Simulation summary

[r2SCAN] V_N near the Si4O5N2/Si(001) interface, site in the amorphous Si4O5N2 film, 3.4 Å off interface 1, CN = 3 (Si) (remark: one site in one model; shallow levels aren't counted; the defect moves or rebonds away from this site; includes a wider rearrangement of the stack): stable defect charge at EF − EV = 0, with EV that of Si = 1 e, stable charge state at the Si CBM = -1 e
[r2SCAN-D4//ωB97X-D3(BJ)] gas-phase dissociative ionization e⁻ + SiCl(NMe2)2 → Si(NMe2)2⁺ + Cl + 2 e⁻ (remark: not checked against measurements): thermochemical threshold at 0 K = 10.40 eV
[r2SCAN] amorphous In-Ga-Zn oxide (In:Ga:Zn = 4:1:1), In atom (bonded to 5 O; 3.98 Å from the defect) (the higher in coupling of 2 such) at an O vacancy (charge 0; the missing O was bonded to 2 In and 1 Ga; nearest metals In at 1.6 Å, In at 1.8 Å, Ga at 2.8 Å, In at 3.2 Å and In at 3.9 Å) (remark: such values missed their lab check, which had only other elements; a learned potential made the glass; includes a lasting rearrangement of the glass): C_Q (e²qQ/h) of ¹¹⁵In = 237 MHz, ηQ = 0.73
[HSE06 on r2SCAN geometries] a-InGaZnO (In:Ga:Zn = 2:1:2), O atom (bonded to 1 In, 1 Ga and 1 Zn; 2.47 Å from the defect) at an O vacancy (charge 0; the missing O was bonded to 2 In and 2 Zn; nearest metals Zn at 1.8 Å, In at 1.9 Å, Zn at 2.2 Å, In at 2.5 Å and In at 2.9 Å) (remark: such values missed their lab check; a learned potential made the glass; it may ionize in a larger cell): C_Q(¹⁷O) = -2.58 MHz